DFT results

a free-standing (001) film of 6 cation layers cut from polar orthorhombic (Pca21) HfO2, polar axis c, with 2 × (OH⁻ added on the positive face and H⁺ added on the negative face) per 26 Å² cell, faces named by its polarization as cut | LDA on r²SCAN+rVV10 geometries (remark: not checked against measurements) | E(parent bulk) − E(monoclinic P21/c bulk): 48.6 meV per cation
a free-standing (001) film of 2 cation layers cut from polar orthorhombic (Pca21) ZrO2, polar axis c, with 2 H2O taken up on each face per 27 Å² cell, faces named by its polarization as cut | r²SCAN on r²SCAN+rVV10 geometries (remark: not checked against measurements) | E(parent bulk) − E(monoclinic P21/c bulk): 50.0 meV per cation
freestanding (111)-oriented Hf0.5Zr0.5O2 thin film 2 cation layers thick, cut from the ferroelectric orthorhombic Pca2_1 phase, polar along c, Hf and Zr ordered in alternate layers, after adsorption of 4 H2O on each face of the 45 Å² cell | PBEsol on r²SCAN+rVV10 geometries (remark: not checked against measurements) | E(parent bulk) − E(monoclinic P21/c bulk): 55.2 meV per cation